First-principles data

PET-OMat-S (machine-learned potential) predicts that NaAg2AlCl6 (R3) has a minimum optical phonon frequency ω_min at the Γ point (imaginary modes negative) of 19.25 cm-1.

SevenNet-0 (machine-learned potential) predicts that AuSrF₅ (P1̄, No. 2) has a compression modulus of 19 GPa.